First-principles data

Formula, Symmetry, Case, Theory, Remark, Result
monoclinic ordered LiTa0.5Nb0.5O3, C2, "(100) biaxial strain, ε = -1%", SevenNet-0 (machine-learned potential), -, ΔE vs. the undeformed cell 0.939 meV atom⁻¹; mean in-plane stress σ∥ (positive = tensile) -1.226 GPa
rock-salt LaN, Fm-3m, +1% biaxial strain in the (001) plane, DFT-r2SCAN, -, ΔE vs. the undeformed cell 2.560 meV atom⁻¹; mean in-plane stress σ∥ (positive = tensile) 2.292 GPa
hexagonal FeNi2Pt, P-6m2, uniaxial strain ε = -2.4% along [1-100], EAM (force field), -, ΔE vs. the undeformed cell 2.160 meV atom⁻¹; axial stress under uniaxial loading (tensile positive) -2.089 GPa
FH4N-I, -, [1-100]–[0001] shear strain: +2.25%, DFT-PBE, -, ΔE vs. the undeformed cell 0.085 meV atom⁻¹; τ_shear 0.114 GPa
rhombohedral ordered NaTa0.5Nb0.5O3, R3, "(0001) biaxial strain, ε = +2%", CHGNet 0.3.0 (machine-learned potential), -, ΔE vs. the undeformed cell 5.528 meV atom⁻¹; mean in-plane stress σ∥ (positive = tensile) 3.481 GPa
antiperovskite Cu3NPd, -, "(110) biaxial strain, ε = +1.5%", SevenNet-l3i5 (machine-learned potential), -, ΔE vs. the undeformed cell 3.193 meV atom⁻¹; mean in-plane stress σ∥ (positive = tensile) 2.937 GPa
B2 AlCo, Pm-3m, "(110) biaxial strain, ε = -0.5%", PET-MAD-S 1.6 (machine-learned potential), -, ΔE vs. the undeformed cell 0.748 meV atom⁻¹; mean in-plane stress σ∥ (positive = tensile) -2.117 GPa
tetragonal Cd6S7Zn, I-4m2, -3% biaxial (110) strain at constant perpendicular cell length, PET-OMat-S+D3(BJ) (machine-learned potential), -, ΔE vs. the undeformed cell 19.00 meV atom⁻¹; mean in-plane stress σ∥ (positive = tensile) -4.458 GPa
Ca2FeMoO6, P21/c, +1.5% biaxial strain in the (010) plane, DFT-PBEsol, doubtful, ΔE vs. the undeformed cell 4.053 meV atom⁻¹; mean in-plane stress σ∥ (positive = tensile) 4.213 GPa
orthorhombic MoSi8Ti3, C222, "(001) biaxial strain, ε = -0.5%", CHGNet 0.3.0 (machine-learned potential), -, ΔE vs. the undeformed cell 0.424 meV atom⁻¹; mean in-plane stress σ∥ (positive = tensile) -0.951 GPa
Cs2AgSbCl6 double perovskite, Fm-3m, +5.4% shear strain between [110] and [001], DFT-PBEsol, -, ΔE vs. the undeformed cell 2.405 meV atom⁻¹; τ_shear 0.482 GPa
hexagonal close-packed Ni, -, "(0001) biaxial strain, ε = -1.5%", EAM (force field), -, ΔE vs. the undeformed cell 6.440 meV atom⁻¹; mean in-plane stress σ∥ (positive = tensile) -6.586 GPa
hexagonal ordered Si0.5Ge0.5, P63mc, -4.5% biaxial (0001) strain at constant perpendicular cell length, PET-OMat-S (machine-learned potential), -, ΔE vs. the undeformed cell 57.06 meV atom⁻¹; mean in-plane stress σ∥ (positive = tensile) -10.17 GPa
La2CoNi7Zn2, P-6m2, "+3% biaxial strain in the (0001) plane, other dimensions held", PET-OMat-S (machine-learned potential), -, ΔE vs. the undeformed cell 20.77 meV atom⁻¹; mean in-plane stress σ∥ (positive = tensile) 6.916 GPa
orthorhombic O6Pb2ScTa, Pmm2, uniaxial strain ε = -2% along [001], DFT-PBE, -, ΔE vs. the undeformed cell 1.295 meV atom⁻¹; axial stress under uniaxial loading (tensile positive) -1.374 GPa
Ba2TiSnO6, P4/mmm, "-3% biaxial strain in the (110) plane, other dimensions held", rigid-ion Morse (force field), -, ΔE vs. the undeformed cell 31.66 meV atom⁻¹; mean in-plane stress σ∥ (positive = tensile) -13.56 GPa
orthorhombic Ge2NiTi, Pmn21, uniaxial strain ε = -2.25% along [100], SevenNet-0 (machine-learned potential), doubtful: it relaxed to a cell whose proportions differ from the given one's by over 8%, ΔE vs. the undeformed cell 2.007 meV atom⁻¹; axial stress under uniaxial loading (tensile positive) -1.902 GPa
PbSn4Te5, I4/mmm, +2% biaxial strain in the (100) plane, DFT-PBEsol, -, ΔE vs. the undeformed cell 6.938 meV atom⁻¹; mean in-plane stress σ∥ (positive = tensile) 1.705 GPa
WMo3, R-3m, "+2.4% uniaxial strain along [1-100], other dimensions held", PET-MAD-S 1.6 (machine-learned potential), -, ΔE vs. the undeformed cell 9.271 meV atom⁻¹; axial stress under uniaxial loading (tensile positive) 7.617 GPa
PtPd2NiSi4, Pm, -0.75% biaxial strain in the (001) plane, SevenNet-l3i5 (machine-learned potential), -, ΔE vs. the undeformed cell 0.791 meV atom⁻¹; mean in-plane stress σ∥ (positive = tensile) -1.147 GPa
MgCdS2, R3m, -1.5% biaxial strain in the (10-10) plane, DFT-PBE, -, ΔE vs. the undeformed cell 2.823 meV atom⁻¹; mean in-plane stress σ∥ (positive = tensile) -1.133 GPa
ilmenite-type MnO3Sn, -, "(0001) biaxial strain, ε = -1.5%", rigid-ion Morse (force field), -, ΔE vs. the undeformed cell 5.325 meV atom⁻¹; mean in-plane stress σ∥ (positive = tensile) -4.749 GPa
1T-PtS2, -, "(0001) biaxial strain, ε = -2.4%", rev-vdW-DF2, -, ΔE vs. the undeformed cell 13.68 meV atom⁻¹; mean in-plane stress σ∥ (positive = tensile) -4.898 GPa
GaTa, Cmmm, -3% uniaxial strain along [010], DFT (LDA), doubtful, ΔE vs. the undeformed cell 6.757 meV atom⁻¹
monoclinic CoGeNi3Si3, Pm, "(001) biaxial strain, ε = +1%", MACE-MPA-0 (machine-learned potential), -, ΔE vs. the undeformed cell 1.884 meV atom⁻¹; mean in-plane stress σ∥ (positive = tensile) 2.393 GPa
MoRe2O9, P4/mmm, "+2% biaxial strain in the (100) plane, other dimensions held", MACE-MPA-0 (machine-learned potential), -, ΔE vs. the undeformed cell 18.24 meV atom⁻¹; mean in-plane stress σ∥ (positive = tensile) 9.803 GPa
monoclinic ordered Sb2Te0.75Se2.25, Pm, "+1% strain along the [010] axis, no transverse cell relaxation", PBE+D3(BJ), -, ΔE vs. the undeformed cell 0.597 meV atom⁻¹; axial stress under uniaxial loading (tensile positive) 0.732 GPa
hexagonal HfN2Nb, P-6m2, +1.5% biaxial (0001) strain at constant perpendicular cell length, PET-OMat-S (machine-learned potential), -, ΔE vs. the undeformed cell 10.37 meV atom⁻¹; mean in-plane stress σ∥ (positive = tensile) 9.489 GPa
orthorhombic CN4Nb3V2, Amm2, "(010) biaxial strain, ε = +4.5%", PET-MAD-S 1.6 (machine-learned potential), -, ΔE vs. the undeformed cell 81.88 meV atom⁻¹; mean in-plane stress σ∥ (positive = tensile) 27.90 GPa
tetragonal ordered ZrGe0.5Si0.5O4, P-4m2, "(100) biaxial strain, ε = +1.5%", DFT-PBEsol, -, ΔE vs. the undeformed cell 3.376 meV atom⁻¹; mean in-plane stress σ∥ (positive = tensile) 1.592 GPa
orthorhombic ordered Ta0.5Nb0.5HfGe2, Pmmm, +2.4% biaxial (001) strain at constant perpendicular cell length, PET-MAD-S 1.6 (machine-learned potential), -, ΔE vs. the undeformed cell 17.95 meV atom⁻¹; mean in-plane stress σ∥ (positive = tensile) 6.240 GPa
monoclinic Ge4Ni3Ru, Pm, uniaxial strain ε = +2.4% along [001], SevenNet-0 (machine-learned potential), doubtful: it relaxed to a cell whose proportions differ from the given one's by over 8%, ΔE vs. the undeformed cell 0.813 meV atom⁻¹; axial stress under uniaxial loading (tensile positive) 0.848 GPa